First-principles data

Compound & Symmetry & Case & Functional & Remark & E_ZPL (hole capture, initial charge +1) [eV] & Lattice relaxation energy for hole capture by the +1 charge state [eV] & Mean phonon energy Eph for capture of a hole by the +1 charge state [meV] & Lower bound on the electron–phonon coupling strength (Huang–Rhys S) for hole capture at defect charge +1 & Classical energy barrier for hole capture by multiphonon emission at charge +1 [eV] & PL peak position for radiative hole capture by the +1 charge state [eV] \\
\hline
Rb2NaAl6F21 & C2 & Nd_{Na} defect & r²SCAN with HSE06 band edges & further charges may be stable; By its imaginary polar vibration the perfect crystal would distort at 0 K, and these numbers are for the undistorted form & 7.80 & 1.48 & 60 & 24.7 & 6.77 & 6.32 \\